Within r2SCAN+rVV10, the initially bare bixbyite In$_2$O$_3$(111) surface after replacement of 0.6 O/nm² with Br (2 Br per O replaced) (in-plane supercell area: 1.78 nm2) (remark: from a provisional projection) is found to have a mean Br-In ICOHP (added Br bonded to 3 In) of -2.47 eV and a mean Br-In bond order ICOBI (added Br bonded to 3 In) of 0.37.